First-principles data

crystal; method; remark; forward reaction barrier relative to the local minimum directly before the TS [eV]; reverse activation barrier from the local minimum immediately after the transition state [eV]
reaction SiH* → H* + Si* on CsCl-type RuSi(110); non-spin-polarized r2SCAN+rVV10//rev-vdW-DF2 in VASP; "the same calculation in rev-vdW-DF2 missed its lab check; these minima needn't be the lowest"; 0.196; 0.250